- MgCd2Zn3O6 in Cm, No. 8: GGA-PBEsol volume 13 Å³/atom
- PtNi3Si4 in Pmc2_1, No. 26, neutral antisite nickel on the silicon sublattice (site 3 of 4), 32-atom supercell, referenced to the pure elements: PET-OMat-S (machine-learned potential) formation energy 0.9 eV